Q: What does DD-PBE0 on HSE06 geometries give for Au on Si's site next to C on Si's site in diamond cubic Si (Fd-3m) (charge -1, spin 1, about C3v symmetry, nucleus: Si with 4 Si at 2.36 Å, 6.22 Å from the atom with the most spin, mean of 3 alike)?
A: The N↑ − N↓ in the atom's Voronoi cell is 0.018 electrons.